| crystal | symmetry | method | formation enthalpy [eV per atom] |
|---|---|---|---|
| PbBiO2Cl | Cmcm | DFT (r2SCAN) | -1.4 |
| BiZrY | I4/mmm | r²SCAN+rVV10 | -0.7 |
| orthorhombic TiY2O5 | - | DFT (r2SCAN) | -3.8 |
| Ti5TaC3 | C2/m | DFT (r2SCAN) | -0.7 |
| Ni2MgSi2 | I4/mmm | DFT (r2SCAN) | -0.4 |
| 1T-CrTe2 | - | r²SCAN+rVV10 | -0.4 |
| GaInCu2Te4 | I-4 | HSE06+D3 | -0.3 |
| Zn15RuO16 | P1 | DFT (r2SCAN) | -1.5 |
| SnIn5Sb3Te | P1 | hybrid DFT (HSE06) | -0.2 |
| PtYbSb | F-43m | r²SCAN+rVV10 | -1.1 |
| ScBiO4 | P2/c | r²SCANh | -2.1 |
| CdIn4As4Se | R3m | DFT (r2SCAN) | -0.5 |